Computed values

Ru (P63/mmc) (in compression along [2-1-10], other stresses relaxed) was studied in DFT-r2SCAN, where its lateral strain in the [0001] direction at 0.8% axial compression equals 0.2 %, its lateral strain in the [0001] direction at 2% axial compression equals 0.4 %, its lateral strain in the [0001] direction at 4% axial compression equals 0.8 %, its lateral strain in the [0001] direction at 6% axial compression equals 1.2 %, its lateral strain in the [0001] direction at 8% axial compression equals 1.7 % and its lateral strain in the [0001] direction at 10% axial compression equals 2.3 %. Within rev-vdW-DF2, Al in place of one Ir atom 4.4 Å below the Al/Ir-terminated IrAl(110) surface is found to have an Al z-coordinate relative to the top atoms of the clean slab (positive towards vacuum) of -4.31 Å, a distance of Al from the ideal lattice position of 0.12 Å, a nearest Al–Al distance for the Al atom of 2.68 Å, a shortest Al–Ir distance of 2.83 Å, a net Bader charge of Al of 1.39 e and a maximum host-atom displacement Δr_max of 0.13 Å. MoO(NH3)Cl4 adsorbed on the Mo/N-terminated (001) surface of β-Mo2N was studied in rev-vdW-DF2 (remark: this method missed its lab check), where its E_form (ref. Mo(s), HCl(g), NH3(g), H2O(g), H2(g)) equals -6.83 eV. Within TASK, an O vacancy near the interface of Al2O3 on 4H-SiC(0001) (3.4 Å into the amorphous Al2O3 from interface 1, the Si face, (0001), of 4H-SiC against Al2O3, at a site bonded to 3 Al) (remark: one site in one model; a metastable level in HSE06; includes a wider rearrangement of the stack; not converged with the cell's size; a lower structure may be missing; the same calculation in HSE06 missed its lab check) is found to have a Fermi level above the 4H-SiC VBM at which charge states +2 and +1 have equal formation energy of 2.77 eV. Substitutional Pt on the Si sublattice paired with a single Si vacancy in Pt2Si (I4/mmm) was studied in DFT-r2SCAN (remark: not checked against measurements; a lower path may exist), where its in-plane migration volume ΔV_m (basal plane) equals 3.6 Å^3, its harmonic TST attempt frequency (Vineyard) for basal-plane hops equals 180 THz and its unstable-mode frequency (magnitude) at the saddle point for a jump in the ab plane equals 3.3 THz. Within DD-r2SCAN, Mg replacing Si (MgSi) in beta-Si3N4 (P63/m) (in its lowest form at each charge) (remark: the supercell may bias an open shell's anisotropy; not checked against measurements) is found to have a formation energy sensitivity to equibiaxial tensile strain in the (001) plane for the defect with charge 0, ∂E_form/∂ε of -278 meV/%, a strain derivative of the defect formation energy for uniaxial stress along [100] (tensile strain positive), charge state 0, minimum over defect orientations of -169 meV/% and a strain derivative of the defect formation energy for uniaxial stress along [100] (tensile strain positive), charge state 0, maximum over defect orientations of -7 meV/%. the CoSi2(111) surface reaction SiH3Cl* → SiH3* + Cl* (Si-terminated slab, 16.1 at./nm² of preadsorbed Si) (1.12 nm² cell) was studied in optB88-vdW//rev-vdW-DF2 (remark: not checked against measurements), where its reaction energy with each species adsorbed separately equals -0.95 eV. Within DFT-r2SCAN, ZrO2:(Ca,Ta) in the polar Pca2₁ phase, on 3.12% and 6.25% of cation sites respectively (stress-free, one quasi-random Zr29Ta2CaO64 cell, uniform polarization reversal through the tetragonal structure) (remark: not checked against measurements) is found to have a ΔE_sw (switching barrier) of 39.6 meV per formula unit, an energy of the switched state referenced to the as-built state, dopants staying on the same sites of -3.3 meV per formula unit and a ferroelectric polarization P_s along c, half of the total reversal 2P_s of 51.6 μC/cm2. Within PBE0-D3(BJ)//ωB97X-D3(BJ), the gas-phase dissociative electron attachment e⁻ + Ge(OH)(dmap) → Ge(OH)⁻ + dmap (dmap: 1-dimethylamino-2-propoxo) (remark: not checked against measurements) is found to have a thermochemical reaction threshold ΔE(0 K) of 3.57 eV. the reaction SiH3N(CH3)2* → N(CH3)2* + SiH3* on Si-terminated TaSi2(10-12) was studied in RPBE//rev-vdW-DF2 (remark: not checked against measurements), where its reaction energy with each species adsorbed separately equals -0.17 eV. Within PBEsol on HSE06 geometries, Pt replacing Zn (PtZn) in wurtzite ZnO (P63mc) (charge +1, spin 1/2, about Cs symmetry, nucleus: Zn with 4 O at 1.96 to 2.01 Å, 3.05 Å from the atom with the most spin, mean of 2 alike) (remark: the isotropic part lacks core polarization) is found to have an isotropic part of the zinc-67 hyperfine coupling of -4.15 MHz and a b(⁶⁷Zn) (hyperfine convention A∥ = a + 2b) of -0.99 MHz. the product-side complex on the gas-phase pathway from MoOF4 + Si(OSiH3)3 to MoOF3 + SiF(OSiH3)3 (doublet; second reactant: a molecular model of an E′ centre, which is a threefold Si with an unpaired electron; surface modeled: silica) was studied in PW6B95-D3(BJ)//ωB97X-D3(BJ) (remark: not checked against measurements), where its relative enthalpy ΔH at 298 K (isolated reactants taken as zero) equals -356.4 kJ/mol. Within optB88-vdW//rev-vdW-DF2, the surface reaction cyclo[CCCH2CHCCCHCH2](a) → CCHCH2CCCH2CHC(a) on the Rh(211) facet (remark: not checked against measurements) is found to have a reaction energy with each species adsorbed separately of -0.29 eV. Within r2SCAN with semicore states, an O atom (bonded to 2 In and 2 Zn at 1.94 to 2.42 Å) in amorphous InGaZnO_x (In/Ga/Zn molar ratio 5/1/6) (defect-free, quenched sample 3) (remark: such values missed their lab check; a learned potential made the glass) is found to have a NQCC C_Q for ¹⁷O of -2.78 MHz. Ge-H scission by OH⁻ (aq., GeH(SiH3)F-H cluster for SiGe) (3 further explicit waters, etchant at 1 mol/L, associative path) was studied in ωB97M-V/SMD//B3LYP-D4 (remark: this method missed its lab check; the change with temperature is unreliable; ωB97M-V's barriers for Ge and SiGe are far above those from measured etch rates), where its activation free energy at 80 °C (largest rise from the reactants or any earlier minimum) equals 99.2 kJ/mol and its lg(k/s⁻¹) per bond from Eyring theory at 80 °C and c(etchant) = 1 mol/L equals -1.8. An O atom (bonded to 2 In and 2 Zn; 3.89 Å from the defect) at interstitial H (charge -1; as H on metal; nearest metals In at 2.0 Å, In at 2.0 Å, In at 2.3 Å, Zn at 3.0 Å and Zn at 3.0 Å) in amorphous InGaZnO_x (In/Ga/Zn molar ratio 4/2/3) was studied in HSE06 on r2SCAN geometries (remark: such values missed their lab check; a learned potential made the glass; usually not the lowest form at this charge; includes a lasting rearrangement of the glass), where its NQCC C_Q for ¹⁷O equals -1.72 MHz. Within transition-state theory on r2SCAN+rVV10 (no better than guessing on published processes), the initial uptake of HfCl4 after the inhibitor 3-hexyne (100 Pa; a full layer wherever it stays) on clean C54-type TiSi2(001) in comparison with amorphous SiO2 at a surface OH concentration of 4.1 per nm² (precursor at 10 Pa) (remark: this method missed its lab check on sticking probabilities; first steps on ideal surfaces, not a film's selectivity; one patch of a glass that a learned potential made; the limits are for a further step that takes 1 s or no time; the slab has a lower form; this approach missed its lab check on selectivity; uptake on TiSi2(001) is rough) is found to have a lower limit of lg(r_TiSi2(001)/r_SiO2) at 150 °C of -26.2, a lower limit of lg(r_TiSi2(001)/r_SiO2) at 250 °C of -24.6, a lower limit of lg(r_TiSi2(001)/r_SiO2) at 350 °C of -23.4, an upper estimate of the log10 relative uptake rate, TiSi2 (001) versus SiO2, at 150 °C of -15.4, an upper estimate of the log10 relative uptake rate, TiSi2 (001) versus SiO2, at 250 °C of -13.3 and an upper estimate of the log10 relative uptake rate, TiSi2 (001) versus SiO2, at 350 °C of -11.9. An O atom (bonded to 2 In and 1 Ga; 2.68 Å from the defect) at interstitial H (charge +1; as a hydroxyl; nearest metals In at 2.5 Å, Ga at 2.6 Å, In at 2.7 Å, In at 2.7 Å and In at 2.8 Å) in amorphous InGaZnO_x (In/Ga/Zn molar ratio 3/1/1) was studied in HSE06 on r2SCAN geometries (remark: such values missed their lab check; a learned potential made the glass), where its NQCC C_Q for ¹⁷O equals 5.81 MHz. the gas-phase reaction Mg(acac)2(CO) → Mg(acac)2 + CO (acac: acetylacetonato) was studied in CCSD(T)//PBE0-D3(BJ) (remark: not checked against measurements; a ligand is only loosely held), where its bond dissociation enthalpy at 298 K equals 8.8 kJ/mol. Within DFT-r2SCAN, SnO2:Br (P42/mnm, 2.08% of the O sublattice, [Br] = 1.1×10²¹ cm⁻³) (periodic array of neutral dopants, at the undoped r2SCAN lattice, site symmetry m, no spin-orbit coupling) (remark: the same calculation in HSE06 missed its lab check; another form is close in energy, and other methods may prefer it) is found to have a Fermi level position with respect to the valence band edge (E_F − E_v) of 3.097 eV, an increase in the optical gap ΔE_g,opt of 1.503 eV, a m*_e,opt of 0.407 m0 and an ω_p (unscreened) of 1.97 eV. HfO2:(Gd,Ta) in the polar Pca2₁ phase, on 3.12% and 3.12% of cation sites respectively (stress-free, one quasi-random Hf30GdTaO64 cell, lowest unconstrained path found for polarization reversal in 32 formula units) was studied in DFT-PBEsol (remark: not checked against measurements), where its ΔE_sw (switching barrier) equals 57.6 meV per formula unit. Within DFT-PBEsol, off-center Cl on Li's site in Al3Li (Pm-3m) (remark: not checked against measurements) is found to have an E_f − E_f,min for Cl sites, Al-rich limit bounded by zero native defect formation energy of 0.78 eV, an E_f − E_f,min for Cl sites, Li-rich limit bounded by zero native defect formation energy of 1.23 eV and a formation energy relative to the most stable Cl site, at the midpoint of the chemical potential range of 1.01 eV. Within RPBE, S_Si at the CoSi2(111)/β-Si3N4(0001) coincidence interface (Si-terminated CoSi2) (one solute atom per 0.49 nm², matched at 4:1 surface cells, rotated by 0°, Si3N4 strained by -1.2% and -1.2%) (remark: not checked against measurements; an idealized interface, with no sites tried inside the Si3N4) is found to have a minimum segregation energy over all sites, relative to a substitutional site in bulk CoSi2 (negative if bound) of -0.07 eV. Within ωB97M-V//ωB97X-D3(BJ), gaseous S(OH)(OiPr) (name: hydroxo(isopropoxo)sulfur) is found to have a proportion of S 3p character in the extra electron's orbital at the rearranged anion geometry of 63 %, a proportion of O 2p character in the extra electron's orbital at the rearranged anion geometry of 33 % and a root-mean-square radius of the orbital occupied by the excess electron in the rearranged anion of 1.6 Å. Within r2SCAN+rVV10, SiHMe3 adsorbed on 4H-SiC(0001), with one OH on each top Si atom (coverage 1.02 per nm², intact) (remark: an idealized termination) is found to have a total Bader charge summed over the adsorbate atoms, net of nuclear charge of 0.01 e and a VL shift upon adsorption of 0.25 eV. SiCl2F on CsCl-structured RuSi(110), mixed Ru/Si termination was studied in r2SCAN+rVV10//rev-vdW-DF2 (remark: the same calculation in rev-vdW-DF2 missed its lab check), where its formation energy with HF(g), SiH4(g), HCl(g) and H2(g) as reference species equals -4.51 eV. An O atom (bonded to 1 In, 1 Ga and 1 Zn; 3.60 Å from the defect) at interstitial H (charge -1; as a hydroxyl; nearest metals Zn at 2.3 Å, Ga at 2.5 Å, Zn at 2.8 Å, Ga at 2.9 Å and Ga at 3.2 Å) in InGaZnO4 (amorphous) was studied in DFT-r2SCAN (remark: not checked against measurements; a learned potential made the glass; it may ionize in a larger cell; metals trap two of the electrons, and in HSE06 such forms are almost never as stable as charge +1; includes a lasting rearrangement of the glass; without the cell's charged background, about 0.2 eV higher per unit of positive charge; with the core hole its sign may differ), where its initial-state O 1s core-level binding energy shift relative to the O average in the defect-free film equals -0.18 eV and its ΔE_B(O 1s, initial state) with respect to the same site in the defect-free cell equals -0.19 eV. H3PO4-mediated hydrolytic B-O cleavage of B(OH)2-OSi(OH)3 (a cluster representing borosilicate glass) in water (3 further explicit waters, etchant at 1 mol/L, associative path) was studied in ωB97M-V/SMD//B3LYP-D4 (remark: this method missed its lab check; the change with temperature is unreliable), where its activation free energy at 80 °C (largest rise from the reactants or any earlier minimum) equals 68.2 kJ/mol, its lg(k/s⁻¹) per bond from Eyring theory at 80 °C and c(etchant) = 1 mol/L equals 2.8, its activation free energy at 160 °C (largest rise from the reactants or any earlier minimum) equals 86.1 kJ/mol and its lg(k/s⁻¹) per bond from Eyring theory at 160 °C and c(etchant) = 1 mol/L equals 2.6. NaPd3Si2 (Imm2) (r2SCAN structure, axes c < a < b) was studied in LAK + Boltzmann transport with a constant mean free path (remark: the same calculation in r2SCAN missed its lab check), where its apparent carrier concentration from the magnitude of the mean Hall coefficient at 295 K equals 1.09 ×10²² cm⁻³ and its ratio of Hall mobility to mean free path (in nm) at 295 K equals 1.83 cm²/Vs. pyridine adsorbed on bare monoclinic WO3(001) (coverage 0.92 per nm², intact) was studied in r2SCAN+rVV10, where its deformation energy of the substrate equals 0.28 eV, its adsorbate contribution to the deformation energy equals 0.02 eV, its E_int between the deformed adsorbate and surface equals -1.90 eV and its nonlocal correlation contribution to the adsorption energy (dispersion) equals -0.40 eV. an isolated pair of neutral Sc and La atoms (lowest electronic state found, classical scattering by the repulsive part of the potential, La striking Sc at rest, by laboratory energy) was studied in scalar-relativistic r2SCAN (remark: not checked against measurements), where its S_n(E = 409 eV) equals 701 eV Å², its S_n(E = 1227 eV) equals 1290 eV Å², its S_n(E = 4090 eV) equals 2210 eV Å² and its S_n(E = 12269 eV) equals 3410 eV Å². Y-doped wurtzite GaN with Y on 33.3% of cation sites ((0001) film at 0% biaxial strain, one quasi-random Ga32Y16N48 cell, single domain) was studied in DFT-PBEsol (remark: not checked against measurements), where its elastic stiffness C11 equals 226 GPa, its elastic stiffness C12 equals 123 GPa, its elastic stiffness C13 equals 114 GPa, its elastic stiffness C33 equals 202 GPa and its elastic stiffness C44 equals 59 GPa.